Task: estimate the DD-PBE0 on HSE06 geometries result for Au on Si's site next to B on Si's site in diamond cubic Si (space group Fd-3m) (charge 0, spin 1, about C1 symmetry) (remark: the ground state is unsure).
Answer: total net spin on gold atoms 0.29 electrons, total net spin on boron atoms 0.29 electrons and total net spin on silicon atoms 1.41 electrons

Q: What does r2SCAN on HSE06 geometries give for an Au$_{Hf}$ center in monoclinic hafnia (0 charge state, S = 1/2, symmetry close to C1) (remark: this charge is never the stable one)?
A: The total net spin on gold atoms is 0.01 electrons, the total net spin on hafnium atoms is -0.03 electrons and the total net spin on oxygen atoms is 1.01 electrons.